| formula | system | method | remark | d_avg of the bonds involved in the stretching mode [Å] |
|---|---|---|---|---|
| Cl-passivated Si(001)-2×1 | band of the Ge-Si stretch of Si bonded to three Cl and Ge (mixed with the skeletal bend at Si bonded to three Cl and Ge; symmetric Si-Cl stretch of Cl bonded to Si; one mode per cell) at the reacting site after the step SiCl2(g) + Cl* → SiCl3* (at a surface Ge atom next to Si), slab model with a cell area of 2.4 nm² | PBEsol | the product may have lower forms | 2.396 |
| α-cristobalite SiO2(101) with 4.9 NH2 per nm² | band of the Si-N stretch of NH2 bonded to Si (mixed with the motion of the slab's own bonds; rock of NH2 bonded to Si; 2 modes per cell) at the reacting site before the step N-H* + HfCl4 → N-HfCl3* + HCl, 1.6 nm² cell | PBEsol | one of several forms of this termination | 1.718 |